First-principles data

At the DD-r2SCAN level, B on C's site next to interstitial H in 4H-SiC in P63mc (on the quasi-cubic site of C, net spin 1 μB at charge -1 and 0 μB at charge -2) (remark: one charge is never the lowest (negative U); the pair isn't bound at some charges; one vibration describes it poorly; from an extrapolated curve; such values missed their lab check) shows a Huang Rhys factor (charge -2, from the geometry of charge -1) of 17. According to HISS, zirconium incorporated on the silicon sublattice paired with sulfur incorporated on the oxygen sublattice (Zr_{Si}–S_{O}) in low quartz (O2Si) (μ_tot(q = +1) = 1 μB, μ_tot(q = 0) = 0 μB) (remark: it has rearranged away from the named sites; one vibration describes it poorly; such values missed their lab check) has a Huang Rhys factor (charge +1, from the geometry of charge 0) of 65, an effective phonon energy (charge +1, along the +1/0 configuration coordinate) of 21 meV, a Huang Rhys factor (charge 0, from the geometry of charge +1) of 70, an effective phonon energy (charge 0, along the +1/0 configuration coordinate) of 18 meV, an emission width at 0 K (electron capture at charge +1) of 0.52 eV and an emission width at 0 K (hole capture at charge 0) of 0.52 eV.